Simulation summary

LAK on r2SCAN geometries run on α-Ga2O3 (R-3c) doped with Mo on 6.25% of the Ga sites (2.6×10²¹ cm⁻³), non-SOC calculation, ordered array of neutral impurities, host at its undoped r2SCAN lattice constants (remark: not checked against measurements; one dopant per cell can't show mixed charge states) finished: number of free charge carriers in the host bands per impurity atom = 0.00
HSE06 on r2SCAN geometries run on carbon-doped AlP (F-43m) with a dopant concentration of 7.6×10²⁰ atoms/cm³ (3.12% of the aluminum replaced), non-SOC calculation, ordered array of neutral impurities, host at its undoped r2SCAN lattice constants (remark: not checked against measurements; one dopant per cell can't show mixed charge states) finished: number of free charge carriers in the host bands per impurity atom = 0.00
HSE06 on r2SCAN geometries run on thallium-doped GaP (F-43m) with a dopant concentration of 7.7×10²⁰ atoms/cm³ (3.12% of the gallium replaced), non-SOC calculation, ordered array of neutral impurities, host at its undoped r2SCAN lattice constants (remark: not checked against measurements) finished: number of free charge carriers in the host bands per impurity atom = 0.00, calculated E_C − E_V of the undoped host = 2.262 eV, calculated energy gap between the highest occupied and lowest unoccupied bands of the doped cell on the k-point mesh = 2.227 eV
r²SCAN run on Mo-doped rutile GeO2 (P42/mnm) with 2.08% of the Ge sites substituted (7.5×10²⁰ cm⁻³), non-SOC calculation, ordered array of neutral impurities, host at its undoped r2SCAN lattice constants (remark: not checked against measurements; one dopant per cell can't show mixed charge states) finished: number of free charge carriers in the host bands per impurity atom = 0.00
r²SCAN run on rutile GeO2 (P42/mnm) with Si on 2.08% of the Ge sites (7.5×10²⁰ cm⁻³), periodic array of neutral dopants, at the undoped r2SCAN lattice, no spin-orbit coupling (remark: not checked against measurements) finished: number of free charge carriers in the host bands per impurity atom = 0.00
r2SCAN on r2SCAN+rVV10 geometries run on 2H-WS2 (P63/mmc) with Ru on 4.17% of the W sites (7.7×10²⁰ cm⁻³), bulk layered crystal, periodic array of neutral dopants, at the undoped r2SCAN+rVV10 lattice, site symmetry mm2, no spin-orbit coupling (remark: not checked against measurements; another form is close in energy, and other methods may prefer it; one dopant per cell can't show mixed charge states) finished: number of free charge carriers in the host bands per impurity atom = 0.00
HSE06 on r2SCAN geometries run on InGaZnO4 in the R3m structure with 11.1% Pb occupancy of the Ga positions (dopant density 1.4×10²¹ cm⁻³), ordered uncharged dopants in a crystal with separate gallium and zinc layers, r2SCAN-optimized lattice of the undoped material, spin-orbit effects ignored (remark: not checked against measurements; one dopant per cell can't show mixed charge states) finished: number of free charge carriers in the host bands per impurity atom = 0.00
r²SCAN run on Ce-doped anatase TiO2 (I41/amd) with 1.56% of the Ti sites substituted (4.6×10²⁰ cm⁻³), non-SOC calculation, ordered array of neutral impurities, host at its undoped r2SCAN lattice constants (remark: not checked against measurements) finished: number of free charge carriers in the host bands per impurity atom = 0.00
LAK on r2SCAN geometries run on scandium-doped GaP (F-43m) with a dopant concentration of 7.7×10²⁰ atoms/cm³ (3.12% of the gallium replaced), non-SOC calculation, ordered array of neutral impurities, host at its undoped r2SCAN lattice constants (remark: not checked against measurements) finished: number of free charge carriers in the host bands per impurity atom = 0.00
r²SCAN run on silicon-doped AlSb (F-43m) with a dopant concentration of 2.7×10²⁰ atoms/cm³ (1.56% of the aluminum replaced), ordered neutral dopants, r2SCAN+rVV10 lattice parameters of the pristine host, spin-orbit coupling neglected (remark: not checked against measurements; one dopant per cell can't show mixed charge states) finished: number of free charge carriers in the host bands per impurity atom = 0.00
TASK on r2SCAN geometries run on InAlP2 (P-4m2) with O on 1.56% of the P sites (3.4×10²⁰ cm⁻³), ordered alloy, periodic array of neutral dopants, at the undoped r2SCAN lattice, no spin-orbit coupling (remark: not checked against measurements; one dopant per cell can't show mixed charge states) finished: number of free charge carriers in the host bands per impurity atom = 0.00
LAK on r2SCAN geometries run on InAlP2(P-4m2):O_P 3.12%, 6.8×10²⁰ cm⁻³, ordered alloy phase, periodic dopants in the neutral charge state, undoped r2SCAN lattice vectors, spin-orbit effects omitted (remark: not checked against measurements; one dopant per cell can't show mixed charge states) finished: number of free charge carriers in the host bands per impurity atom = 0.00
LAK on r2SCAN geometries run on InGaZnO4 in the R3m structure with 11.1% V occupancy of the Ga positions (dopant density 1.4×10²¹ cm⁻³), layered Ga/Zn ordering, periodically repeated neutral impurities of C_s symmetry, r2SCAN lattice of the pure host crystal, spin-orbit coupling not included (remark: not checked against measurements; another form is close in energy, and other methods may prefer it; one dopant per cell can't show mixed charge states) finished: number of free charge carriers in the host bands per impurity atom = 0.00
LAK on r2SCAN geometries run on anatase TiO2 (I41/amd) containing 1.8×10²¹ cm⁻³ substitutional Hf on Ti sites (6.25% site fraction), non-SOC calculation, ordered array of neutral impurities, host at its undoped r2SCAN lattice constants (remark: not checked against measurements) finished: number of free charge carriers in the host bands per impurity atom = 0.00
LAK on r2SCAN geometries run on Si3Ge (P-4m2) with a substitutional N concentration of 3.8×10²⁰/cm³ (3.12% of Ge lattice sites), ordered alloy host, neutral dopants in a periodic supercell, lattice fixed at undoped r2SCAN values, C_s site, without spin-orbit coupling (remark: not checked against measurements; another form is close in energy, and other methods may prefer it; one dopant per cell can't show mixed charge states) finished: number of free charge carriers in the host bands per impurity atom = 0.00
HSE06 on r2SCAN geometries run on 4H-SiC (P63mc) with Cd on 2.78% of the Si sites (1.3×10²¹ cm⁻³), periodic array of neutral dopants, site beside 4 C (hexagonal), at the undoped r2SCAN lattice, site symmetry 3m, no spin-orbit coupling (remark: not checked against measurements; another form is close in energy, and other methods may prefer it; one dopant per cell can't show mixed charge states) finished: number of free charge carriers in the host bands per impurity atom = 0.00
LAK on r2SCAN+rVV10 geometries run on 2H-WSe2 (P63/mmc) substitutionally doped with iron to 6.7×10²⁰ cm⁻³ (4.17% of the tungsten sites), bulk layered crystal, ordered array of neutral dopants, lattice fixed at undoped r2SCAN+rVV10, site symmetry -6m2, no SOC (remark: not checked against measurements; another form is close in energy, and other methods may prefer it; one dopant per cell can't show mixed charge states) finished: number of free charge carriers in the host bands per impurity atom = 0.00
TASK on r2SCAN geometries run on P63mc 4H-SiC with 6.25% S occupancy of the C sublattice (3.0×10²¹ cm⁻³), dopants: neutral and periodic, site: hexagonal, neighbors: 4 Si, lattice: undoped r2SCAN, site symmetry: 3m, SOC: off (remark: not checked against measurements; the structure may be peculiar to so small a cell; another form is close in energy, and other methods may prefer it; one dopant per cell can't show mixed charge states) finished: number of free charge carriers in the host bands per impurity atom = 0.00
r²SCAN run on P63mc 4H-SiC with 2.78% V occupancy of the C sublattice (1.3×10²¹ cm⁻³), neutral charge state, periodic dopant images, hexagonal site coordinated by 4 Si, cell held at the pristine r2SCAN lattice, point symmetry m (Cs), SOC neglected (remark: not checked against measurements; another form is close in energy, and other methods may prefer it; one dopant per cell can't show mixed charge states) finished: number of free charge carriers in the host bands per impurity atom = 0.00
HSE06 on r2SCAN+rVV10 geometries run on 2H-MoTe2 (space group P63/mmc) doped with 1.6×10²¹ cm⁻³ nitrogen occupying 6.25% of the tellurium sites, ordered uncharged dopants in a bulk layered crystal, r2SCAN+rVV10-optimized lattice of the undoped material, spin-orbit effects ignored (remark: not checked against measurements; one dopant per cell can't show mixed charge states) finished: number of free charge carriers in the host bands per impurity atom = 0.00
r²SCAN run on carbon-doped AlAs (F-43m) with a dopant concentration of 6.8×10²⁰ atoms/cm³ (3.12% of the aluminum replaced), non-SOC calculation, ordered array of neutral impurities, host at its undoped r2SCAN lattice constants (remark: not checked against measurements; one dopant per cell can't show mixed charge states) finished: number of free charge carriers in the host bands per impurity atom = 0.00
HSE06 on r2SCAN geometries run on heavily Sn-doped diamond (Fd-3m, doping concentration 5.5 × 10²¹ cm⁻³, 3.12% of C lattice sites), non-SOC calculation, ordered array of neutral impurities, host at its undoped r2SCAN lattice constants (remark: not checked against measurements) finished: number of free charge carriers in the host bands per impurity atom = 0.00, calculated E_C − E_V of the undoped host = 5.296 eV
LAK on r2SCAN+rVV10 geometries run on 2H-WS2 (P63/mmc) substitutionally doped with carbon to 7.7×10²⁰ cm⁻³ (2.08% of the sulfur sites), ordered uncharged dopants in a bulk layered crystal, r2SCAN+rVV10-optimized lattice of the undoped material, spin-orbit effects ignored (remark: not checked against measurements; one dopant per cell can't show mixed charge states) finished: number of free charge carriers in the host bands per impurity atom = 0.00
LAK on r2SCAN geometries run on molybdenum-doped α-Ga2O3, R-3c, with Mo substituting for 1.56% of the Ga atoms (6.5×10²⁰ /cm³), non-SOC calculation, ordered array of neutral impurities, host at its undoped r2SCAN lattice constants (remark: not checked against measurements; one dopant per cell can't show mixed charge states) finished: number of free charge carriers in the host bands per impurity atom = 0.00